DFT results

[transition-state theory on r²SCAN+rVV10] amorphous SiO2 with 4.1 OH per nm², reaction O-H* + MoF6 → O-MoF5* + HF at a full inhibitor layer of bis(dimethylamino)dimethylsilane (bound by SiMe2(NMe2)2 + H* → SiC4H12N* + C2H7N; 2.1 per nm²), 1.45 nm² cell, gas at 10 Pa (remark: not checked against measurements; one patch of a glass that a learned potential made; the slab has a lower form; with estimated vibrations): Arrhenius activation energy at 400 °C, relative to the adsorbed state = 1.10 eV, log10 of the pre-exponential factor for the reaction from the adsorbed state in s⁻¹ at 400 °C = 10.9, log10 k_fwd (k_fwd in s⁻¹, adsorbed reactant) at 400 °C = 2.7, decadic logarithm of the reverse reaction rate constant, k in s⁻¹, at 400 °C = 11.3, lg of the reactive collision probability at the surface at 400 °C = -9.0